Calculated properties

RPBE on rescaled r²SCAN geometries run on TiSi2 (titanium disilicide) (#63), B(i), p(B2H6) = p(H2) = 1 bar, assuming no compound formation (remark: not checked against measurements) finished: log10 of the boron solubility (atoms per host atom) at 100 °C = -24.4, log10 of the boron solubility (atoms per host atom) at 400 °C = -11.5, log10 of the boron solubility (atoms per host atom) at 800 °C = -5.5
RPBE on rescaled r²SCAN geometries run on WN (tungsten mononitride) (#221), B(i), p(B2H6) = p(H2) = 1 bar, assuming no compound formation (remark: not checked against measurements; beyond the dilute limit, so only a formal value) finished: log10 of the boron solubility (atoms per host atom) at 100 °C = 6.9, log10 of the boron solubility (atoms per host atom) at 400 °C = 5.7, log10 of the boron solubility (atoms per host atom) at 800 °C = 5.2
DFT-r2SCAN run on Mo3Si (trimolybdenum silicide) (#223), B(i), p(B2H6) = p(H2) = 1 bar, assuming no compound formation (remark: not checked against measurements) finished: log10 of the boron solubility (atoms per host atom) at 100 °C = -39.8, log10 of the boron solubility (atoms per host atom) at 400 °C = -19.4, log10 of the boron solubility (atoms per host atom) at 800 °C = -9.9
RPBE run on Fe (Im-3m), interstitial B, ferromagnetic, under 1 bar each of B2H6 and H2, if no compound forms (remark: this method missed its lab check on heats of solution; beyond the dilute limit, so only a formal value) finished: log10 of the boron solubility (atoms per host atom) at 400 °C = 0.4, log10 of the boron solubility (atoms per host atom) at 800 °C = 2.4